| Crystal | Symmetry | Theory | Bulk elastic modulus [GPa] |
|---|---|---|---|
| B3P2N | Cmc2_1, No. 36 | GFN1-xTB (tight binding) | 203 |